{"compound": "rhombohedral MgCd3HgTe5", "space_group": "R3m, #160", "system": "Bi_Te defect (next to 3 Cd and 1 Mg), sublattice concentration 1/20", "method": "DFT-HSE06", "calculated gap between the highest occupied and lowest unoccupied levels [eV]": 0.000}